First-principles data

Crystal  Space group  Case  Method  Remark  Result
MoPd₅Te  P4/mmm, no. 123  -  r2SCAN meta-GGA  -  atomic volume 17.2 Å3/atom
VCu  P4/mmm, no. 123  -  r2SCAN meta-GGA  -  E_f 0.13 eV atom⁻¹
cubic perovskite BaMoO3  Pm-3m  -  TM  -  DOS near EF (about ±0.2 eV) 0.392 states/eV per atom
Ga₃SbAs₂  I-4m2, no. 119  -  PBEsol+D3  doubtful: the gap is so narrow that the bands may be crossed or inverted  computed band gap 0.10 eV
Ba₂CaTaSe₆  C2/m, no. 12  -  r2SCAN meta-GGA  -  E_f -1.62 eV atom⁻¹
ordered Ga₀.₄Al₀.₆P₀.₂As₀.₈  Imm2, no. 44  -  PET-OMat-S (machine-learned potential)  -  bulk modulus B 67 GPa
RhSn₂  Cmce, no. 64  -  DFT (PBEsol)  -  DOS near EF (about ±0.4 eV) 0.379 states/eV per atom
B₆P₅As  Cm, no. 8  shear strain of +2.25% between the [001] and [010] directions  DFT (PBEsol)  -  computed band gap 0.84 eV
W2Ru7Co  P3m1  +4.5% shear strain between [1-100] and [0001]  r2SCAN meta-GGA  -  DOS near EF (about ±0.2 eV) 0.861 states/eV per atom; spin polarisation in the vicinity of the Fermi level -3.67 %; highest spin moment of any atom 1.561 μB
Na₃Ga₃Se₄Te₂  -  2D sheet  DFT-LDA  doubtful  WF 5.50 eV
CsVCl₆  F-43m, no. 216  -  DFT (PBEsol)  doubtful  direction-averaged hole mass mh (harmonic mean) 2.088 mₑ
Co₂Pt₄AuCu  P4mm, no. 99  -  DFT (PBEsol)  -  aggregate shear-wave velocity VS 2.167 km/s; θD from the mean sound velocity 302.2 K